First-principles data

1. Ba6O8Sn (Fm-3m, no. 225): SevenNet-l3i5 (machine-learned potential) formation energy -2.36 eV atom⁻¹
2. Se2Te4Ti2Zr (P3m1, no. 156), under biaxial strain of +1.6% in the (0001) plane: r²SCAN+rVV10 strain along the (0001) plane normal -1.010 %
3. Cu2Ga3NiSc2Zr (Cm, no. 8): HSE06 theoretical Eg 0.00 eV
4. MnNi4Pd2Pt (P4/mmm, no. 123): vdW-DF2 density of states N(E) averaged over approximately EF ± 0.2 eV 1.377 states/eV per atom, spin polarisation near the Fermi level -44.48 %, maximum spin magnetic moment on a single atom 3.449 μ_B